* aqueous Si(GeH3)(OH)2-GeH3 + OH⁻ reaction (Si–Ge cleavage, SiGe cluster model), 2 extra explicit H2O, [etchant] = 1 M, associative pathway: r2SCAN-D4/SMD//B3LYP-D4 (remark: this method missed its lab check; the change with temperature is unreliable; ωB97M-V's barriers for Ge and SiGe are far above those from measured etch rates) per-bond log10 TST rate (rate in s⁻¹) for 1 M etchant at T = 80 °C 4.5